We ran DFT (r2SCAN) on Mg on Si's site in beta-Si3N4 (space group P63/m) (charge 0, Cs symmetry) and found that its average distance between the defect Mg atom and 4 neighboring N atoms is 1.945 Å and its total spin magnetic moment is 2 μB. We ran r2SCAN+rVV10 on the reaction Mn(acac)* + Hacac(g) → Mn(acac)2* + H* (on O) at a top Mn atom (originally bonded to 5 O) on bare MnO(100) (1.35 nm² cell) (remark: not checked against measurements; a state may be metastable; a structure isn't fully relaxed) and found that its reaction energy for uptake of the ligand is -1.57 eV. We ran DFT (r2SCAN) on Lu-doped, O-deficient tetragonal Hf₀.₅Zr₀.₅O₂ (P42/nmc) with Lu on 6.25% of cation sites and compensating vacancies on 1.56% of O sites (film constrained in plane to the (111) net of the polar phase, biaxially strained by 0%, own lowest-energy orientation, alloy modeled by one Hf₁₅Zr₁₅Lu₂O₆₃ SQS) (remark: not checked against measurements) and found that its shortest pseudocubic lattice parameter is 5.083 Å, its intermediate pseudo-cubic cell parameter is 5.094 Å and its maximum pseudocubic lattice parameter is 5.199 Å. We ran LAK on r2SCAN geometries on an O atom (bonded to 2 In and 1 Ga; 2.52 Å from the defect) at interstitial H (charge -1; as H on metal; nearest metals In at 1.7 Å, In at 2.1 Å, Zn at 2.9 Å, Ga at 3.0 Å and In at 3.1 Å) in amorphous InGaZnO_x (In/Ga/Zn molar ratio 4/2/3) (remark: such values missed their lab check; a learned potential made the glass; usually not the lowest form at this charge) and found that its ¹⁷O quadrupole coupling constant (C_Q) is 3.89 MHz. When FeCp2 adsorbed on α-cristobalite SiO2(101) with 4.9 single silanols per nm² (non-dissociative adsorption, θ = 0.61 nm⁻²) is calculated with ωB97M-V//r2SCAN+rVV10 (remark: the same calculation in r2SCAN+rVV10 missed its lab check), the adsorption energy E_ads (negative = exothermic) is -0.75 eV. We ran DFT (r2SCAN) on the 20 non-hydroxyl O atoms (those within 4 Å of the defect) at an O vacancy holding two H (charge +2; as one H on metal and a hydroxyl; the missing O was bonded to 1 In, 1 Ga and 1 Zn; nearest metals Zn at 1.9 Å, Ga at 2.0 Å, In at 2.5 Å, Ga at 2.7 Å and Ga at 3.1 Å) in amorphous InGaZnO₄ (remark: not checked against measurements; a learned potential made the glass; without the cell's charged background, about 0.2 eV higher per unit of positive charge) and found that its average initial-state O 1s BE shift vs. the same atoms in the defect-free cell is 0.16 eV. When Sn(NMe2)4 adsorbed on bare Ge(100), with buckled dimers (p(2×2)) (non-dissociative adsorption, θ = 0.78 nm⁻²) is calculated with rev-vdW-DF2//r2SCAN+rVV10 (remark: the same calculation in r2SCAN+rVV10 missed its lab check; at best metastable, as a reacted form is lower in r2SCAN+rVV10), the adsorption energy E_ads (negative = exothermic) is -2.15 eV. When rock salt GaN with Zn on 16.7% of the cation sites and Ti on 16.7% of the cation sites (stress-free, one quasi-random Ga32Zn8Ti8N48 cell) is calculated with r2SCAN+rVV10, the mean net Bader charge of Ga is 1.75 e, the mean net Bader charge of Ti is 2.09 e, the mean net Bader charge of Zn is 1.21 e and the mean net Bader charge of N is -1.71 e. We ran DD-r2SCAN on interstitial H next to interstitial H in zinc-blende InP (space group F-43m) (in its lowest form at each charge) (remark: the pair may not be bound) and found that its lowest of the three principal elastic dipole components, charge +2, Fermi level pinned to the VBM (positive = lattice dilation) is 10.4 eV, its intermediate principal double-force moment of the defect (elastic dipole, positive = expansive), charge +2, Fermi level at the top of the valence band is 12.3 eV and its P1 in the +2 charge state for EF = Ev (elastic dipole principal values ordered P1 ≥ P2 ≥ P3, positive for dilatation of the crystal) is 15.4 eV. When a Se-for-O substitution (Se_O) in sapphire (alumina) (N↑ − N↓ equivalent to 1 μB at q = +3 and 0 μB at q = +2, higher-lying local minimum at q = +3) is calculated with DD-r2SCAN (remark: one charge is never the lowest (negative U)), the (3+/2+) CTL above the VBM is 2.13 eV and the (3+/2+) CTL below the CBM is 8.02 eV. We ran HSE06 + one-dimensional multiphonon theory on a vacancy of Ga in CuAu-I ordered InGaAs2 (space group P-4m2) (net spin 1 μB at charge -2 and 0 μB at charge -3) (remark: depends on where the coupling is taken; such values missed their lab check badly, and real capture can be far faster) and found that its electron-capture cross section of the -2 charge state at 300 K, direct multiphonon process is 2.9e-18 cm², its electron-capture cross section of the -2 charge state at 150 K, direct multiphonon process is 1.2e-18 cm², its electron-capture cross section of the -2 charge state at 450 K, direct multiphonon process is 3.6e-18 cm², its direct multiphonon rate coefficient for electron capture at T = 300 K into the defect with initial charge q = -2 is 1.7e-10 cm³/s and its activation energy of the electron capture cross-section near 300 K, charge state -2 is 0.02 eV. When the gas-phase reaction Al(dmap)I2 → Al(CH3N(CH2)CH2CH(CH3)O)I + HI (dmap: 1-dimethylamino-2-propoxide) is calculated with r2SCAN-D4//PBE0-D3(BJ) (remark: not checked against measurements), the ΔH_rxn at 298 K is 274.2 kJ/mol. When gaseous Co(SiCl3) (name: (trichlorosilyl)cobalt) is calculated with ωB97M-V//ωB97X-D3(BJ) (remark: a ground state's spin is unsure), the weight of Co-centered 4s orbitals in the relaxed anion's excess-electron orbital is 55 %, the weight of Si-centered 3s orbitals in the relaxed anion's excess-electron orbital is 15 %, the weight of Cl-centered 3p orbitals in the relaxed anion's excess-electron orbital is 5 %, the excess-electron MO fraction outside the free atoms' occupied AO shells (optimized anion) is 20 % and the r_rms (added-electron orbital, anion at its optimized geometry) is 2.4 Å. We ran DFT (r2SCAN) on interstitial oxygen near the interface of SiO₂ on Si₃N₄ (5.5 Å deep in the amorphous SiO₂ measured from interface #1, number of Si bonds 2 for charge 0 e and 2 for charge -2 e) (remark: one site in one model; shallow levels aren't counted; the defect moves or rebonds away from this site; its depth differs with its charge) and found that its lowest-formation-energy charge state with the Fermi level at the valence band edge of amorphous Si₃N₄ is 0.00 e and its charge state of lowest formation energy at the conduction band minimum of amorphous Si₃N₄ is -2 e. When gaseous TiCl3(OMe2) (name: trichloro(dimethyl ether)titanium) is calculated with ωB97M-V//ωB97X-D3(BJ) (remark: not checked against measurements), the AIE is 7.45 eV. We ran r2SCAN-D4//ωB97X-D3(BJ) on the gas-phase protolysis ScBr3 + CH3OH → Sc(CH3O)Br2 + HBr (remark: the same calculation in ωB97M-V missed its lab check on transition metals' reaction enthalpies) and found that its heat of reaction ΔH at 298 K is 8.3 kJ/mol.